InClBr2 in C2, #5, ultrathin sheet, N = 3 layers by r2SCAN+D3(BJ) → ionization potential (IP) 7.69 eV
(100) CaMgP surface in I4/mmm, #139, thickness t = 4.1 Å by r2SCAN meta-GGA → ionization potential (IP) 3.08 eV
(11-20) Ga3AlP3Sb surface in R3m, #160, thickness t = 4.0 Å by HSE06 hybrid DFT → ionization potential (IP) 5.91 eV
(100) Ge5Si surface in C2/m, #12, film thickness: 11.9 Å, termination: H by DFT (PBEsol) → ionization potential (IP) 4.31 eV
GdOCl in P4/nmm, (100) surface, 5.8 Å film by PBEsol+SOC → ionization potential (IP) 5.48 eV
(100) Zn2NI surface in Pnma, #62, thickness t = 9.5 Å by BEEF-vdW → ionization potential (IP) 5.98 eV
Hg3ZnS4, (010) film, about 8 Å thick (on the ordered crystal's own axes), with Te for the outermost S by r2SCAN meta-GGA → ionization potential (IP) 5.15 eV
NbSiC2 in Pmn21, (100) surface, 6.3 Å film by MVS → ionization potential (IP) 4.27 eV
(100) SrSnS2 surface in P2_1/m, #11, thickness t = 12.6 Å by SCAN+rVV10 → ionization potential (IP) 4.79 eV
Cd2P3I in C2/c, (010) surface, 13.9 Å film by HSEsol → ionization potential (IP) 4.91 eV
(100) FrAlPo2 surface in C2/c, #15, thickness t = 11.2 Å by HSE06 hybrid DFT → ionization potential (IP) 4.60 eV
RaTe, (110)-oriented film, ca. 13 Å thick by HSE03 → ionization potential (IP) 4.09 eV
(11-20) ordered AlP0.25As0.75 surface in P3m1, #156, thickness t = 4.0 Å by HISS → ionization potential (IP) 6.53 eV
(001) WV2O6 surface in P4_2/mnm, #136, thickness t = 8.6 Å by HSE06 hybrid DFT → ionization potential (IP) 4.59 eV
MgPb2I6 in C2/m, #12, ultrathin sheet, N = 2 layers by vdW-DF-C09 → ionization potential (IP) 6.18 eV
BaZrP2 in R-3m, (11-20) surface, 7.8 Å film by DFT (PBEsol) → ionization potential (IP) 3.38 eV